At the r2SCAN+rVV10 with HSE06 band edges level, I4/mcm TlInSe2(100) on Amm2 La4O4Se3(100) shows a VBM of the film relative to the substrate of -0.05 eV.
According to r2SCAN+rVV10 with HSE06 band edges, F-43m GaP(110) on F-43m ZnTe(110) has a VBM of the film relative to the substrate of -0.12 eV and a CBM of the film relative to the substrate of 0.06 eV.
At the r2SCAN+rVV10 with HSE06 band edges level, P42/mnm MgF2(110) on F-43m ScPdSb(110) shows a VBM of the film relative to the substrate of -7.44 eV and a CBM of the film relative to the substrate of 1.80 eV.
According to r2SCAN+rVV10 with HSE06 band edges, cubic zinc selenide (111)A with a trigonal praseodymium(III) oxide (0001) overlayer (remark: 4f levels left out) has a VBM of the film relative to the substrate of -1.67 eV and a CBM of the film relative to the substrate of 1.18 eV.
At the r2SCAN+rVV10 with HSE06 band edges level, cubic potassium magnesium fluoride (100) with a tetragonal Ca₄As₂O(001) overlayer shows a VBM of the film relative to the substrate of 6.37 eV and a CBM of the film relative to the substrate of -1.57 eV.
According to r2SCAN+rVV10 with HSE06 band edges, ferroelectric orthorhombic hafnium oxide (110) with a rhombohedral iridium trifluoride (101̄4) overlayer has a VBM of the film relative to the substrate of 1.63 eV and a CBM of the film relative to the substrate of -1.18 eV.
According to r2SCAN+rVV10 with HSE06 band edges, titanium dioxide (100) (P4₂/mnm) with a NaCl-type sodium iodide (100) overlayer has a VBM of the film relative to the substrate of 1.78 eV and a CBM of the film relative to the substrate of 2.87 eV.
According to r2SCAN+rVV10 with HSE06 band edges, tetragonal Ba₂ZnN₂(110) with a rhombohedral alumina(011̄2) overlayer has a VBM of the film relative to the substrate of -3.05 eV and a CBM of the film relative to the substrate of 3.96 eV.
According to r2SCAN+rVV10 with HSE06 band edges, yellow thallium iodide (001) with a trigonal GST(0001) overlayer has a VBM of the film relative to the substrate of 0.78 eV.
At the r2SCAN+rVV10 with HSE06 band edges level, hexagonal molybdenum disulfide (0001) with a wurtzite-derived Mg₂PN₃(100) overlayer shows a VBM of the film relative to the substrate of 0.57 eV and a CBM of the film relative to the substrate of 4.27 eV.
At the r2SCAN+rVV10 with HSE06 band edges level, cubic cadmium telluride (110) with a tetragonal InGaSb₂(100) [zincblende (110)] overlayer (remark: not checked against measurements) shows a VBM of the film relative to the substrate of 0.76 eV and a CBM of the film relative to the substrate of -0.42 eV.
At the r2SCAN+rVV10 with HSE06 band edges level, M'-type gadolinium tantalate (111̄) with a monoclinic zirconia(111̄) overlayer (remark: 4f levels left out) shows a VBM of the film relative to the substrate of 0.41 eV and a CBM of the film relative to the substrate of 0.01 eV.
At the r2SCAN+rVV10 with HSE06 band edges level, tetragonal neodymium oxybromide (001) with an orthorhombic barium metaniobate (001) overlayer (remark: 4f levels left out) shows a VBM of the film relative to the substrate of 0.65 eV and a CBM of the film relative to the substrate of -0.50 eV.
According to r2SCAN+rVV10 with HSE06 band edges, Pmc21 AlInN2(010) [wurtzite (10-10)] on P3121 Se(10-10) has a VBM of the film relative to the substrate of -0.89 eV and a CBM of the film relative to the substrate of 0.05 eV.
According to r2SCAN+rVV10 with HSE06 band edges, cubic barium oxide (100) with an orthorhombic germanium selenide (100) overlayer has a VBM of the film relative to the substrate of 0.77 eV and a CBM of the film relative to the substrate of -1.13 eV.
At the r2SCAN+rVV10 with HSE06 band edges level, tetragonal tin dioxide (110) with an orthorhombic germanium monosulfide (100) overlayer shows a VBM of the film relative to the substrate of 2.77 eV and a CBM of the film relative to the substrate of 1.61 eV.
At the r2SCAN+rVV10 with HSE06 band edges level, orthorhombic bismuth sulfide (100) with a zinc-blende boron nitride (110) overlayer shows a VBM of the film relative to the substrate of -1.14 eV.
According to r2SCAN+rVV10 with HSE06 band edges, I-42d MgGeAs2(001) on P-43m Cu3TaTe4(100) has a VBM of the film relative to the substrate of -0.07 eV and a CBM of the film relative to the substrate of -0.19 eV.
At the r2SCAN+rVV10 with HSE06 band edges level, tetragonal strontium molybdate (001) with an orthorhombic silicon disulfide (010) overlayer shows a VBM of the film relative to the substrate of 0.94 eV and a CBM of the film relative to the substrate of -0.37 eV.
According to r2SCAN+rVV10 with HSE06 band edges, tetragonal germanium dioxide (110) with a trigonal zirconium disulfide (0001) overlayer has a VBM of the film relative to the substrate of 2.45 eV and a CBM of the film relative to the substrate of 0.37 eV.
At the r2SCAN+rVV10 with HSE06 band edges level, R-3m MgAl2Se4(0001) on Pmc21 AlInN2(110) [wurtzite (10-10)] shows a VBM of the film relative to the substrate of 0.31 eV and a CBM of the film relative to the substrate of -0.25 eV.
According to r2SCAN+rVV10 with HSE06 band edges, cubic ScNiSb(100) with an antiferroelectric lead zirconate (001) overlayer has a VBM of the film relative to the substrate of -3.25 eV and a CBM of the film relative to the substrate of -0.08 eV.
According to r2SCAN+rVV10 with HSE06 band edges, trigonal lanthanum oxyselenide (011̄1) with a tetragonal barium tritelluride (001) overlayer has a VBM of the film relative to the substrate of -0.38 eV and a CBM of the film relative to the substrate of -2.25 eV.
According to r2SCAN+rVV10 with HSE06 band edges, cubic rubidium chloride (100) with a rhombohedral Sr₃P₂O₈(0001) overlayer has a VBM of the film relative to the substrate of 0.87 eV and a CBM of the film relative to the substrate of 2.11 eV.